{"compound": "reaction Ru(MeCp)* + H* → Ru* + MeCpH* on Ru(0001)", "system": "MeCpH: 1-methylcyclopentadiene", "method": "harmonic transition-state theory on RPBE//rev-vdW-DF2", "remark": "the path may rise further; only an estimate, as no saddle converged", "log10 of the forward rate constant in s⁻¹ (200 °C, per site at unit coverages)": -9.7, "log10 of the forward rate constant in s⁻¹ (300 °C, per site at unit coverages)": -6.2, "log10 of the forward rate constant in s⁻¹ (400 °C, per site at unit coverages)": -3.7, "log10 of the backward rate constant in s⁻¹ (300 °C, per site at unit coverages)": 7.2}
{"compound": "surface reaction CH₂(ads) + O(ads) → CH(ads) + OH(ads) on Ir(211)", "method": "harmonic transition-state theory on r2SCAN+rVV10//rev-vdW-DF2", "remark": "the same calculation in rev-vdW-DF2 missed its lab check on barriers", "log10 of the forward rate constant in s⁻¹ (200 °C, per site at unit coverages)": -3.8, "log10 of the forward rate constant in s⁻¹ (300 °C, per site at unit coverages)": -0.9, "log10 of the forward rate constant in s⁻¹ (400 °C, per site at unit coverages)": 1.1, "log10 of the backward rate constant in s⁻¹ (300 °C, per site at unit coverages)": -2.3}
{"compound": "MoOF₄(ads) → MoOF₃(ads) + F(ads) on the Mo(110) surface", "method": "harmonic transition-state theory on r2SCAN+rVV10//rev-vdW-DF2", "remark": "the same calculation in rev-vdW-DF2 missed its lab check on barriers; it probably has a faster way to split", "log10 of the forward rate constant in s⁻¹ (200 °C)": 11.5, "log10 of the forward rate constant in s⁻¹ (300 °C)": 11.7, "log10 of the forward rate constant in s⁻¹ (400 °C)": 11.8, "log10 of the backward rate constant in s⁻¹ (300 °C, per site at unit coverages)": 6.1, "log10 of the reaction probability per collision from the gas (300 °C)": 0.0}
{"compound": "elementary step *Al(CH₃)₃ + *RhCl₃ → *Al(CH₃)₃Cl + *RhCl₂ on the Rh(111) surface", "method": "harmonic transition-state theory on optB88-vdW//rev-vdW-DF2", "remark": "the same calculation in rev-vdW-DF2 missed its lab check on barriers; close to its periodic image, so may depend on the cell's size; only an estimate, as no saddle converged; further bonds break past the saddle", "log10 of the forward rate constant in s⁻¹ (200 °C, per site at unit coverages)": 3.6, "log10 of the forward rate constant in s⁻¹ (300 °C, per site at unit coverages)": 5.4, "log10 of the forward rate constant in s⁻¹ (400 °C, per site at unit coverages)": 6.3}